Q: What does HSE06 hybrid DFT give for the (10-11) facet of Sr6Rh5O15 (strontium rhodium oxide) in R32 (half a layer of O termination above Sr, from the bulk band edges)?
A: The ionization potential is 4.7 eV.

Task: estimate the HSE06 hybrid DFT result for the (101) facet of LiVO(PO4) (lithium vanadyl phosphate) in Pnma (O termination above half a layer of Li and VO2, from the bulk band edges).
Answer: ionization potential 7.1 eV

Q: What does r2SCAN meta-GGA give for the (101) surface of PtS in P42/mmc (ending in S over 2 Pt, from the bulk band edges)?
A: The ionization potential is 5.8 eV.

Task: estimate the r2SCAN meta-GGA result for the (101) facet of CuMg2GaS4 (copper magnesium gallium sulfide) in I-42m (half a layer of Cu termination above S, from the bulk band edges).
Answer: ionization potential 5.5 eV

Task: estimate the r2SCAN meta-GGA result for the (10-13) magnetoplumbite-type strontium hexaaluminate surface (Al (out of 3 Al) termination above half a layer of O and Al3O4, from the bulk band edges).
Answer: ionization potential 6.5 eV

Q: What does r2SCAN meta-GGA give for the (010) facet of CaLa2PtO6 (calcium lanthanum platinum oxide) in P2_1/c (O termination above O and La, from the bulk band edges)?
A: The ionization potential is 5.0 eV.

Q: What does r2SCAN meta-GGA give for the (110) half-Heusler NiTbSb surface (NiTbSb termination above NiTbSb, from the bulk band edges) (remark: 4f levels left out)?
A: The ionization potential is 3.7 eV.

Q: What does r2SCAN meta-GGA give for the (100) AgBaSF surface in P4/nmm (AgBaSF termination above AgBaSF, from the bulk band edges)?
A: The ionization potential is 4.3 eV.

Q: What does HSE06 hybrid DFT give for the (11-1) MnOF2 surface in P2_1/c (F termination above F and MnF, from the bulk band edges)?
A: The ionization potential is 6.9 eV.

Task: estimate the r2SCAN meta-GGA result for the (001) facet of ScAl7N8 (scandium aluminum nitride) in Cm (Al2N termination above N, from the bulk band edges).
Answer: ionization potential 6.5 eV

Task: estimate the r2SCAN meta-GGA result for the (101) HTT lanthanum cuprate surface (O termination above La, from the bulk band edges).
Answer: ionization potential 3.4 eV

Q: What does r2SCAN meta-GGA give for the (001) surface of RuIn3 in P42/mnm (ending in half a plane of In over In, from the bulk band edges)?
A: The ionization potential is 4.1 eV.